Calculated properties

Calculations on tetragonal VO (vanadium(II) oxide) (space group #129) with PBEsol+U yield a calculated bandgap of 0.00 eV.
Calculations on RbHgBr3 (space group C2/m) with WC yield a calculated bandgap of 2.23 eV.
Calculations on a sheet of TeSe2 (space group R-3m) (3 layers) with HSE06+D3 yield a calculated bandgap of 0.64 eV.
With HSE12, we obtain for orthorhombic ZrNb3Ta2Au4 (space group #38) a calculated bandgap of 0.00 eV.
With PBEsol0, we obtain for trigonal LiLuTe2 (space group #164) a calculated bandgap of 2.29 eV.
Calculations on In8SeS3 (space group Cm) with HSEsol yield a calculated bandgap of 0.00 eV.
With DFT (LDA), we obtain for a 2D sheet of rhombohedral YI3 (yttrium triiodide) (space group #148) (1L) a calculated bandgap of 2.95 eV.
With hybrid DFT (HSE06), we obtain for NaLi2LaP2 (space group P-3m1) a calculated bandgap of 1.20 eV.
Calculations on Ca5As4P4 (space group C2/m) with DFT (r2SCAN) yield a calculated bandgap of 1.27 eV.
With HISS, we obtain for Ca2OCl2 (space group P-3m1) a calculated bandgap of 6.58 eV.
Calculations on tetragonal FePt4Pd4 (space group #139) with OFR2 yield a calculated bandgap of 0.00 eV.
With HSE03, we obtain for the (10-10) face of hexagonal GdCuCd (space group #189) (12.8 Å thin film) a calculated bandgap of 0.00 eV.
Calculations on the (110) surface of NbVRu2 (space group P4/mmm) (6.2 Å film) with r²SCAN+rVV10 yield a calculated bandgap of 0.00 eV.
With DFT (PBEsol), we obtain for a (110) film of Zr3RhN (about 9 Å thick (on the ordered crystal's own axes), with Sn for the outermost Zr) a calculated bandgap of 0.00 eV.
With hybrid DFT (HSE06), we obtain for a (100)-oriented film of NbPd8 (~8 Å thick ({110} of the parent cubic lattice), outermost Pd replaced by Ni) a calculated bandgap of 0.00 eV.
With DFT (r2SCAN), we obtain for tetragonal AgIn2BiTe2 (space group #119) a calculated bandgap of 0.00 eV.
As measured, bulk Ti (hexagonal) has a band gap of 0 eV (a metal, no gap). With hybrid DFT (HSE06), we obtain for the (10-11) face of ω-titanium (11.4 Å thin film) a calculated bandgap of 0.00 eV.
Calculations on the (1 0 0) face of orthorhombic Rb3AuSn4 (space group #59) (10.6 Å thin film) with hybrid DFT (HSE06) yield a calculated bandgap of 0.40 eV.
Calculations on a (10-10)-oriented film of Hf2Co3Ge (≈9-Å-thick layer with the outermost Co substituted by Ni, indices in the ordered crystal's lattice basis) with HISS yield a calculated bandgap of 0.00 eV.
With HSEsol, we obtain for orthorhombic SiGeO4 (space group #20) a calculated bandgap of 6.42 eV.
Calculations on the (1 1 0) face of cubic MgScRhPd (space group #216) (6.7 Å thin film) with optB86b-vdW yield a calculated bandgap of 0.00 eV.
With SG4, we obtain for a 2D sheet of rhombohedral CoPt3Se8 (space group #166) (1L) a calculated bandgap of 0.00 eV.
Experiment gives Mg2SiO4 (forsterite, Pnma) a band gap of 8.7 eV (300 K, normal-incidence specular reflectance). Calculations on Mg2SiO4 (space group Fddd) with hybrid DFT (HSE06) yield a calculated bandgap of 6.02 eV.
Calculations on the (10-10) face of hexagonal CsMgBr3 (caesium magnesium bromide) (space group #194) (6.5 Å thin film) with hybrid DFT (HSE06) yield a calculated bandgap of 5.36 eV.
With evGW0@r²SCAN, we obtain for the (1 1 0) face of cubic SrCaSi (space group #216) (7.8 Å thin film) a calculated bandgap of 0.97 eV.
Calculations on the (11-20) face of hexagonal CaLaPd4Ge2 (space group #187) (8.7 Å thin film) with DFT (r2SCAN) yield a calculated bandgap of 0.00 eV.
Calculations on the (110) surface of Ag2Al (space group C2/c) (8.2 Å film) with hybrid DFT (HSE06) yield a calculated bandgap of 0.00 eV.
With HSE06+D3, we obtain for a 2D sheet of orthorhombic In3GaSe3S (space group #26) (2L) a calculated bandgap of 2.00 eV.
Measurements on bulk ReO3 (Pm-3m) find a band gap of 0 eV (metallic, no gap). With OFR2, we obtain for the (10-10) face of hexagonal ReO3 (rhenium(VI) oxide) (space group #191) (15.4 Å thin film) a calculated bandgap of 0.00 eV.
With HSEsol, we obtain for rhombohedral InGa4N2As3 (space group #160) a calculated bandgap of 0.00 eV.
Calculations on the (0 0 1) face of orthorhombic Zr5C4N (space group #71) (16.4 Å thin film) with DFT (r2SCAN) yield a calculated bandgap of 0.00 eV.
With WC, we obtain for Cs2Rb2RhO4 (space group Cm) a calculated bandgap of 0.45 eV.